Calculated properties

Compound & System & Theory & Remark & Result \\
\hline
bare Rh(111) & Cl atom (bonded to Si, and to Rh of the surface; one of 2 alike) of intact adsorbed SiMe2Cl2, coverage 1.01 per nm² & r²SCAN on r²SCAN+rVV10 geometries & at best metastable, as a reacted form is lower & ground-state partial charge on Cl from Bader analysis -0.73 e; Cl Bader charge (core-hole state, incl. hole charge) -0.11 e; core-hole-induced increase in the adsorbate's Bader electron count (overestimates CT) 0.40 \\
hydroxylated m-HfO$_2$($\bar{1}$11) with terminal and bridging OH coverages of 2.3 and 2.3 nm⁻² & Cl atom (bonded to Hf of the surface) of intact adsorbed SiH3Cl, adsorption density 0.76 nm⁻² & r²SCAN on r²SCAN+rVV10 geometries & partly dissociated, with a bond stretched by over 18%; at best metastable, as a reacted form is lower & ground-state partial charge on Cl from Bader analysis -0.70 e; Cl Bader charge (core-hole state, incl. hole charge) 0.03 e; core-hole-induced increase in the adsorbate's Bader electron count (overestimates CT) 0.22 \\
fluorinated α-Al$_2$O$_3$(1$\bar{1}$02) slab with 8.2 terminal plus 8.2 bridging F/nm² & Cl atom (in Cl3Hf; bonded to Hf; one of 3 alike) of reacted HfCl4 (split into Cl3Hf (on F) and Cl (on Al)), adsorption density 0.82 nm⁻² & r²SCAN on r²SCAN+rVV10 geometries & the surface is metastable, as it has a lower form; other products may be lower & ground-state partial charge on Cl from Bader analysis -0.54 e; Cl Bader charge (core-hole state, incl. hole charge) 0.14 e; core-hole-induced increase in the adsorbate's Bader electron count (overestimates CT) 0.09; spread of initial-state Cl 2p3/2 binding-energy shifts over like sites (maximum minus minimum) 0.33 eV \\
distorted cubic TaN(100) without adsorbates & Cl atom (bonded to Mo) of intact adsorbed MoOCl4, adsorption density 0.65 nm⁻² & r²SCAN on r²SCAN+rVV10 geometries & the thin slab distorts; the surface is metastable, as it has a lower form; partly dissociated, with a bond stretched by over 18%; at best metastable, as a reacted form is lower & ground-state partial charge on Cl from Bader analysis -0.59 e; Cl Bader charge (core-hole state, incl. hole charge) 0.03 e; core-hole-induced increase in the adsorbate's Bader electron count (overestimates CT) 0.75 \\